Simulation summary

Ge, In–vacancy pair, lattice fixed at experiment, 0 charge state, S = 1/2, symmetry close to C2h
functional: HSE06
remark: probably depends on the cell's size; sensitive to the k-mesh
summed spin population Σρ(Ge): 1.00 electrons
summed spin population Σρ(In): 0.00 electrons

MgZnO2 (Pmc21) with Sb on 3.12% of the Zn sites (6.6×10²⁰ cm⁻³), ordered alloy, periodic array of neutral dopants, at the undoped r2SCAN lattice, site symmetry m, no spin-orbit coupling
functional: r²SCAN
remark: not checked against measurements; another form is close in energy, and other methods may prefer it
computed mean energy of the Sb s in-gap level relative to the valence band maximum: 1.21 eV
computed Sb s in-gap band minimum above the valence-band edge: 1.11 eV
computed upper limit of the Sb s impurity level in the bandgap, referenced to the VBM: 1.24 eV
Sb s defect-level occupancy in the gap: 100 %
Sb-atom weight of the Sb s gap level: 29 %

the reaction SiH2Cl2* → SiHCl2* + H* on Co/Si-terminated CoSi(100) precovered with 3.4 CH2CHCH2 per nm², 1.17 nm² cell
functional: r2SCAN+rVV10//rev-vdW-DF2
remark: not checked against measurements; the layer rearranges into a higher form than its reference, and a lower one may exist; an adsorbed state may be short-lived; it may split as it lands; the slab's lower magnetic state isn't used
surface reaction energy ΔE, each adsorbate in its own cell: -0.17 eV

F-precovered (4.8 atoms/nm²) Si termination of tetragonal WSi2(112) with one C adatom added, in-plane cell area 1.24 nm²
functional: rev-vdW-DF2
remark: the surface itself rearranges
closest C(ads)–Si(surf) contact: 1.82 Å
closest C(ads)–W(surf) contact: 2.04 Å

MoOBr3_ads → MoBr3_ads + O_ads on silicon-terminated Mo5Si3(110)
functional: r2SCAN+rVV10//rev-vdW-DF2
remark: this method puts whole depositions too far uphill
surface reaction energy ΔE, each adsorbate in its own cell: -1.34 eV

reaction Cu(hfac)(cod)* → Cu(cyclo[CH2CH2CHCHCH2CHCHCH])(hfac)* + H* on Al/Cu-terminated θ-CuAl2(101), cod: 1,5-cyclooctadiene, hfac: hexafluoroacetylacetonate
functional: harmonic transition-state theory on r2SCAN+rVV10//rev-vdW-DF2
remark: the same calculation in rev-vdW-DF2 missed its lab check on barriers; a bond is so stretched that an adsorbate may be little more than its pieces; it probably has a faster way to split; further bonds break past the saddle
common logarithm of the rate constant of the back reaction in s⁻¹ per site, at 300 °C and unit coverages: 1.0

gaseous AlPhCl, name: chloro(phenyl)aluminium
functional: binary-encounter-Bethe (BEB) theory on G0W0 levels//ωB97X-D3(BJ)
remark: this method missed its lab check
maximum total electron ionization cross section σ_max: 20.8 Å²

migration of the H atom from a deeper site toward the Al-terminated (110) surface of Al3Ti, 10.0 H nm⁻² adsorbed layer with 7 atoms per cell, most weakly bound atom from its lowest-energy site at depth 2.15 to 5 Å to its lowest-energy site at depth 0 to 2.15 Å, other atoms of the layer left on the surface, tunneling excluded
functional: RPBE + harmonic transition-state theory on rescaled rev-vdW-DF2 geometries and vibrations
remark: not checked against measurements
log₁₀ rate constant (s⁻¹) at 200 °C: 3.2
log₁₀ rate constant (s⁻¹) at 300 °C: 4.9
log₁₀ rate constant (s⁻¹) at 400 °C: 6.1